- Hf2PdAu (Fm-3m): HSE12s lowest optical phonon at the zone centre (negative if imaginary) -34.97 cm⁻¹
- Fr3Cs3H2Br4 (C2/m): PBEsol lowest optical phonon at the zone centre (negative if imaginary) 21.43 cm⁻¹, mean electronic relative permittivity 2.899, long-wavelength refractive index (mean over directions) 1.703
- SnN (P-62m, #189): LDA lowest optical phonon at the zone centre (negative if imaginary) 64.15 cm⁻¹
- ordered Hg0.125Zn0.875S0.75Te0.25 (P3m1, #156), +2% biaxial strain in the (0001) plane: r2SCAN lowest optical phonon at the zone centre (negative if imaginary) 21.62 cm⁻¹, mean lattice thermal conductivity at 300 K 3.024 W/(m K), lattice thermal conductivity across the c axis at 300 K 3.713 W/(m K), mean lattice thermal conductivity at 300 K with a single isotope of each element 3.096 W/(m K)
- Y2ZnAlC (P4/mmm, #123): PET-OMat-S (machine-learned potential) lowest optical phonon at the zone centre (negative if imaginary) -87.59 cm⁻¹
- La2AuZn (Pm, #6): PBEsol lowest optical phonon at the zone centre (negative if imaginary) 66.37 cm⁻¹
- NiCrF6 (R-3, #148), on the lattice of NiMoF6: MACE-MPA-0 (machine-learned potential) lowest optical phonon at the zone centre (negative if imaginary) 77.37 cm⁻¹
- NaBaNb2O6 (P4/mmm, #123): PBEsol lowest optical phonon at the zone centre (negative if imaginary) 55.97 cm⁻¹, resistivity from phonons at 300 K (in the basal plane) 14.08 μΩ cm, resistivity from phonons at 300 K (along c) 13.15 μΩ cm, electron-phonon coupling constant λ 0.192, electrons' mean free path at 300 K 16.29 nm
- cubic antiperovskite Ca3GeO (Pm-3m): BEEF-vdW lowest optical phonon at the zone centre (negative if imaginary) 85.91 cm⁻¹
- Ba2ZrPbO6 (I4/m, #87): PBEsol lowest optical phonon at the zone centre (negative if imaginary) 15.41 cm⁻¹, mean electronic relative permittivity 5.288, long-wavelength refractive index (mean over directions) 2.300, birefringence (extraordinary less ordinary index) 0.025
- KTiO3 (C2/m), on the lattice of KHfO3: MACE-MPA-0 (machine-learned potential) lowest optical phonon at the zone centre (negative if imaginary) -163.7 cm⁻¹
- baddeleyite-type titanium(IV) oxide (P2_1/c, #14), +1.5% shear strain between [100] and [010]: PBEsol lowest optical phonon at the zone centre (negative if imaginary) 136.5 cm⁻¹, mean electronic relative permittivity 7.638, long-wavelength refractive index (mean over directions) 2.764 [observed: unstrained TiO2 (anatase, I41/amd): refractive index 2.554 (at 589 nm); unstrained TiO2 (rutile, P42/mnm): electronic permittivity 7.37 (weighted mean over directions)]
- TiRu2Ge (Fm-3m), +3.6% shear strain between [110] and [001]: HSE06 lowest optical phonon at the zone centre (negative if imaginary) 195.4 cm⁻¹
- MgMnC2O6 (R-3), -1% biaxial strain in the (10-10) plane: PBEsol lowest optical phonon at the zone centre (negative if imaginary) 170.0 cm⁻¹
- Hg2Zn4S5Se (R3m, #160), +1% biaxial strain in the (0001) plane: PBEsol lowest optical phonon at the zone centre (negative if imaginary) 21.91 cm⁻¹
- CoAuCu (P3m1, #156), +2% biaxial strain in the (11-20) plane: MACE-MPA-0 (machine-learned potential) lowest optical phonon at the zone centre (negative if imaginary) 60.22 cm⁻¹